Computed values

HSE06@PBE gives In2Al2S3Se [Pm] (+1.5% biaxial strain in the (010) plane) a calculated smallest valence-to-conduction band gap at the same k-point of 2.717 eV.